Relaxed structures from a DFT study of the reaction Ni(CH2CHCH2)2* → Ni(CH2CHCH2)(CH2CHCH)* + H* on Si-terminated NiSi2(111) precovered with 2.6 N(CH3)2 per nm²

They can include metastable forms and reference structures, such as a clean host or a free molecule. Learned potentials proposed many of the starting structures, and made any amorphous part.

A slab (C6H18N3Ni36Si72), relaxed in rev-vdW-DF2 with the first 54 atoms held:
135
Lattice="11.5344 0 0 -5.7672 9.9891 0 0 0 27.5" pbc="T T F"
Si 0 2.22 6
Si 3.845 2.22 6
Si 7.69 2.22 6
Si -1.922 5.55 6
Si 1.922 5.55 6
Si 5.767 5.55 6
Si -3.845 8.879 6
Si 0 8.879 6
Si 3.845 8.879 6
Ni 1.922 1.11 6.785
Ni 5.767 1.11 6.785
Ni 9.612 1.11 6.785
Ni 0 4.44 6.785
Ni 3.845 4.44 6.785
Ni 7.69 4.44 6.785
Ni -1.922 7.769 6.785
Ni 1.922 7.769 6.785
Ni 5.767 7.769 6.785
Si 0 0 7.57
Si 3.845 0 7.57
Si 7.69 0 7.57
Si -1.922 3.33 7.57
Si 1.922 3.33 7.57
Si 5.767 3.33 7.57
Si -3.845 6.659 7.57
Si 0 6.659 7.57
Si 3.845 6.659 7.57
Si 1.922 1.11 9.139
Si 5.767 1.11 9.139
Si 9.612 1.11 9.139
Si 0 4.44 9.139
Si 3.845 4.44 9.139
Si 7.69 4.44 9.139
Si -1.922 7.769 9.139
Si 1.922 7.769 9.139
Si 5.767 7.769 9.139
Ni 0 0 9.924
Ni 3.845 0 9.924
Ni 7.69 0 9.924
Ni -1.922 3.33 9.924
Ni 1.922 3.33 9.924
Ni 5.767 3.33 9.924
Ni -3.845 6.659 9.924
Ni 0 6.659 9.924
Ni 3.845 6.659 9.924
Si 0 2.22 10.709
Si 3.845 2.22 10.709
Si 7.69 2.22 10.709
Si -1.922 5.55 10.709
Si 1.922 5.55 10.709
Si 5.767 5.55 10.709
Si -3.845 8.879 10.709
Si 0 8.879 10.709
Si 3.845 8.879 10.709
Si -1.89 3.312 12.276
Si 1.954 3.315 12.283
Si 5.795 3.315 12.277
Si -3.816 6.642 12.274
Si 0.034 6.644 12.277
Si 3.875 6.642 12.287
Si -5.734 9.973 12.28
Si -1.889 9.976 12.279
Si 1.953 9.972 12.277
Ni 7.72 2.204 13.049
Ni 3.878 8.865 13.049
Ni 0.034 2.201 13.058
Ni 3.878 2.206 13.054
Ni -1.889 5.532 13.05
Ni 1.951 5.532 13.053
Ni 5.803 5.53 13.055
Ni -3.808 8.86 13.052
Ni 0.034 8.861 13.054
Si 1.962 1.091 13.854
Si 5.795 1.088 13.852
Si 9.646 1.093 13.851
Si 0.038 4.418 13.854
Si 3.875 4.425 13.861
Si 7.721 4.424 13.854
Si 5.801 7.748 13.852
Si -1.885 7.754 13.852
Si 1.962 7.75 13.855
Si 7.732 2.194 15.426
Si -1.868 5.519 15.431
Si 0.067 2.185 15.471
Si 3.892 2.195 15.485
Si 1.976 5.524 15.485
Si 5.813 5.52 15.465
Si -3.788 8.844 15.461
Si 0.049 8.846 15.462
Si 3.908 8.849 15.455
Ni 1.977 1.066 16.12
Ni 5.821 1.078 16.142
Ni 9.658 1.088 16.146
Ni 0.053 4.405 16.141
Ni 3.899 4.414 16.135
Ni -1.864 7.729 16.13
Ni 1.981 7.743 16.145
Ni 5.82 7.731 16.127
Ni 7.743 4.409 16.154
Si -1.876 3.31 16.853
Si 5.802 3.299 16.901
Si -3.79 6.644 16.887
Si 0.053 6.627 16.91
Si -5.704 9.957 16.906
Si 1.977 9.962 16.86
Si 1.997 3.326 17.014
Si 3.868 6.64 17.023
Si -1.86 9.983 17.007
H -0.145 2.812 18.804
N 1.923 3.236 18.75
H 5.717 5.499 18.806
N 3.951 6.66 18.763
N -1.87 9.86 18.751
H -3.92 9.364 18.854
H 5.917 0.392 19.06
H 3.948 3.71 19.059
H 2.164 7.723 19.085
C 0.752 2.72 19.435
C 5.15 6.197 19.44
C -2.991 9.232 19.43
C 3.09 3.306 19.612
C 3.064 7.415 19.632
H -2.829 8.143 19.575
C -0.654 9.816 19.55
H 0.87 1.652 19.705
H 5.822 7.038 19.705
H -0.307 8.774 19.71
H 3.365 2.304 19.994
H 3.561 8.323 20.028
H 0.572 3.294 20.362
H 4.88 5.667 20.371
H -3.135 9.691 20.425
H 4.925 0.275 20.542
H 2.885 3.965 20.477
H 2.756 6.793 20.494
